compound & symmetry & system & lab value & theory & remark & result \\
\hline
TiSn$_{2}$SSe$_{5}$ & Cm & free-standing 2D crystal, 2-layer & - & PBE+D3(BJ) & doubtful & work function φ 5.60 eV \\
K4AgAuBi2 & C2/m & - & - & PW91 & - & reciprocal of the direction-averaged inverse hole effective mass 1.182 m₀ \\
Si3Ge2Sn & Imm2 & (100) surface, 8.1 Å film, hydrogen-capped & - & HSE06 & - & calculated bandgap 1.57 eV \\
SnGe4SeTe4 & R3m & (11-20) surface, 8.4 Å film & - & PBE & - & ionisation energy 4.61 eV \\
(10$\bar{1}$0) NiAs-type PtSn surface & - & 3.6 Å thick & - & PBEsol & - & average nearest-neighbor distance 2.638 Å; z$_{max}$ − z$_{min}$ of the slab's atomic positions 1.864 Å; closest atom–atom distance 2.638 Å \\
(11$\bar{2}$0) HfOTe surface & P3m1 & 8.8 Å thick & - & PBEsol & - & surface energy 0.48 J m⁻² \\
zinc blende boron phosphide & - & - & band gap = 2.0 eV (298 K) & mBJ & - & calculated widest band gap in the vicinity of the Fermi level 2.074 eV; calculated HOMO-LUMO energy gap ΔE$_{HL}$ 2.074 eV \\
Al2SbP & P-4m2 & neutral P vacancy, 32-atom cell, from the pure elements & - & MACE-MPA-0 (machine-learned potential) & - & defect formation energy 3.15 eV \\